(101) surface of α-cristobalite SiO₂ with a single-silanol density of 4.9 nm⁻², C atom (in a molecule with no bond to the surface; bonded to 2 H and 2 C) of intact adsorbed (2,4-dimethylpentadienyl)(ethylcyclopentadienyl)ruthenium, at a coverage of 0.61/nm²; PBEsol ΔSCF on r²SCAN+rVV10 geometries (remark: not checked against measurements); core-level C 1s binding-energy shift (relative to C bonded to 2 H and 2 C in gaseous Ru(EtCp)(dmpd)): 0.00 eV